We ran transition-state theory on rev-vdW-DF2//r²SCAN+rVV10 on the reaction C2H6ClOSi* + H* → C2H7ClOSi at a full inhibitor layer of dichlorodimethylsilane (bound by SiMe2Cl2 + H* → SiC2H6Cl* + HCl; 3.3 per nm²) on amorphous HfO₂ surface with an OH density of 6.7 nm⁻² (1.19 nm² cell) (remark: r2SCAN+rVV10 missed its lab check on layers' densities and losses; one patch of a glass that a learned potential made; the loss may only thin the layer; the saddle may be that of another motion) and found that its log₁₀ of the net reaction rate per surface site (s⁻¹) at 150 °C, side reactions ignored is 5.5, its log₁₀ of the net reaction rate per surface site (s⁻¹) at 250 °C, side reactions ignored is 7.8, its log₁₀ of the net reaction rate per surface site (s⁻¹) at 350 °C, side reactions ignored is 8.9 and its log₁₀ of the net reaction rate per surface site (s⁻¹) at 450 °C, side reactions ignored is 9.6.